the PbZrₓGe₁₋ₓO₃ (x = 0.25)/CaHfO₃ heterojunction, coherently strained to (001)-oriented AgNbO₃ was studied in a dielectric-dependent hybrid + SOC (remark: this method failed a lab check: barrier for electrons), where its electron barrier from the first layer into the second equals 2.49 eV. Within a dielectric-dependent hybrid + SOC, β-Al1.25Ga0.75O3/β-Al0.5Ga1.5O3 on β-Al1.25Ga0.75O3(010) is found to have an electron barrier from the first layer into the second of -0.875 eV, a computed first layer's gap of 6.74 eV and a computed second layer's gap of 5.71 eV.